DFT results

compound; case; functional; shortest bond from adsorbate O to surface In [Å]; largest change in N-O bond length on adsorption [Å]; largest change in N-N bond length on adsorption [Å]
N₂O on fluorinated cubic bixbyite In₂O₃(111) with F_br at 3.4 nm⁻²; coverage 0.56 × 10¹⁴ cm⁻², molecular state; r2SCAN+rVV10; 2.54; 0.013; -0.007